r²SCAN+rVV10 predicts that bare InP(110) following fluorine adsorption, 20.4 × 10¹⁴ cm⁻² F added (lateral cell area of 1.47 nm²) (remark: a rebuilt layer, which a real surface needn't reach; from a provisional projection) has an ICOHP before modification, averaged over the intact back bonds between In and lifted surface P bound to 3 added F of -5.07 eV and a mean ICOHP per surviving P–In back bond on the modified surface (lifted surface P bonded to 3 of the added F atoms) of -3.58 eV.